Simulation summary

We ran r²SCAN+rVV10 on Mo(CO)6 adsorbed on a full inhibitor layer of CF3COOH (bound by CF3COOH → C2OF3* + O* + ½ H2; 3.9 per nm²) on bare molybdenum(110) (1.54 nm² cell) and found that its d$_{min}$(O_molecule–F_inhibitor) is 2.81 Å, its vertical distance of the precursor's Mo above the undisturbed layer's highest heavy atom is 2.0 Å and its net Bader charge of the adsorbed molecule is 0.01 e.